Calculated properties

- H_i defect in amorphous In-Y oxide, cation ratio In:Y = 5:1, q = +1, O–H group with O–In = 2.18 Å, O–Y = 2.49, 2.83 Å, H···O = 2.09 Å to the next O: DFT-r2SCAN (remark: a learned potential made the glass; this method's wavenumbers just missed their lab check) harmonic O–H bond-stretching wavenumber 3630 cm-1, O–H bond length 0.972 angstrom, H Bader charge 0.57 e
- interstitial H in amorphous In-W-Zn-O with an In:W:Zn atomic ratio of 3:1:2, q = +1, O–H group with O–Zn = 2.15 Å, O–In = 2.19, 2.19 Å, H···O = 1.64 Å to the next O: DFT-r2SCAN (remark: a learned potential made the glass; this method's wavenumbers just missed their lab check) harmonic O–H bond-stretching wavenumber 2978 cm-1, O–H bond length 1.002 angstrom, H Bader charge 0.60 e
- H_i defect in amorphous In-Ta oxide, cation ratio In:Ta = 5:1, q = +1, hydroxyl with O–Ta = 2.08 Å and O–In = 2.20 Å, next O at 2.0 Å from H: DFT-r2SCAN (remark: a learned potential made the glass; this method's wavenumbers just missed their lab check) harmonic O–H bond-stretching wavenumber 3561 cm-1, O–H bond length 0.975 angstrom, H Bader charge 0.61 e
- interstitial H in amorphous In-Ga-Mg-O with an In:Ga:Mg atomic ratio of 1:1:1, q = -1, O–H group with O–Mg = 2.02 Å, O–In = 2.14, 2.64 Å, H···O = 1.66 Å to the next O: DFT-r2SCAN (remark: a learned potential made the glass; this method's wavenumbers just missed their lab check) harmonic O–H bond-stretching wavenumber 3201 cm-1, O–H bond length 0.988 angstrom, H Bader charge 0.61 e
- interstitial H in amorphous In-Al-Zn-O with an In:Al:Zn atomic ratio of 3:1:2, +1 charge state, OH with O bonded to In×2 (2.10/2.25 Å), d(H···O) = 1.79 Å to the next O: DFT-r2SCAN (remark: a learned potential made the glass; this method's wavenumbers just missed their lab check) harmonic O–H bond-stretching wavenumber 3284 cm-1, O–H bond length 0.987 angstrom, H Bader charge 0.60 e
- H_i defect in amorphous In-Si oxide, cation ratio In:Si = 5:1, q = +1, O–H group with O–In = 2.15, 2.20, 2.28 Å and H···O = 1.96 Å to the next O: DFT-r2SCAN (remark: a learned potential made the glass; this method's wavenumbers just missed their lab check) harmonic O–H bond-stretching wavenumber 3496 cm-1, O–H bond length 0.980 angstrom, H Bader charge 0.62 e
- H_i defect in amorphous In-Zn oxide, cation ratio In:Zn = 1:5, q = +1, O–H group with O–Zn = 1.95, 2.07, 2.17 Å and H···O = 1.63 Å to the next O: DFT-r2SCAN (remark: a learned potential made the glass; this method's wavenumbers just missed their lab check) harmonic O–H bond-stretching wavenumber 2805 cm-1, O–H bond length 1.011 angstrom, H Bader charge 0.62 e
- interstitial H in amorphous SnO2, charge -1, as a hydroxyl whose O is bonded to Sn at 2.09 Å, Sn at 2.13 Å, with the next O 1.69 Å from H: DFT-r2SCAN (remark: a learned potential made the glass; this method's wavenumbers just missed their lab check) harmonic O–H bond-stretching wavenumber 3178 cm-1, O–H bond length 0.993 angstrom, H Bader charge 0.64 e
- interstitial H in amorphous In-Hf oxide (In:Hf = 5:1), charge -1, as a hydroxyl whose O is bonded to Hf at 2.28 Å, In at 2.43 Å, In at 2.57 Å, with the next O 2.11 Å from H: DFT-r2SCAN (remark: a learned potential made the glass; this method's wavenumbers just missed their lab check) harmonic O–H bond-stretching wavenumber 3690 cm-1, O–H bond length 0.969 angstrom, H Bader charge 0.56 e
- H_i defect in amorphous In-Mg oxide, cation ratio In:Mg = 5:1, +1 charge state, OH with O bonded to In×2 (2.08/2.11 Å), d(H···O) = 1.51 Å to the next O: DFT-r2SCAN (remark: a learned potential made the glass; this method's wavenumbers just missed their lab check) harmonic O–H bond-stretching wavenumber 2608 cm-1, O–H bond length 1.022 angstrom, H Bader charge 0.62 e
- interstitial H in amorphous In-Sn-Zn-O with an In:Sn:Zn atomic ratio of 1:1:1, q = +1, hydroxyl with O–Zn = 1.95 Å and O–In = 2.12 Å, next O at 2.12 Å from H: DFT-r2SCAN (remark: a learned potential made the glass; this method's wavenumbers just missed their lab check) harmonic O–H bond-stretching wavenumber 3604 cm-1, O–H bond length 0.972 angstrom, H Bader charge 0.60 e
- H_i defect in amorphous Sn-Zn oxide, cation ratio Sn:Zn = 1:1, q = +1, O–H group with O–Zn = 2.06 Å, O–Sn = 2.24, 2.34 Å, H···O = 1.89 Å to the next O: DFT-r2SCAN (remark: a learned potential made the glass; this method's wavenumbers just missed their lab check) harmonic O–H bond-stretching wavenumber 3460 cm-1, O–H bond length 0.980 angstrom, H Bader charge 0.61 e